| formula | space group | case | method | remark | displacement of the Hf atom from the lattice site (charge +2) [Å] |
|---|---|---|---|---|---|
| rutile TiO2 | P42/mnm, #136 | hafnium dopant on a titanium site | HSE06 | this charge state isn't settled | 0.10 |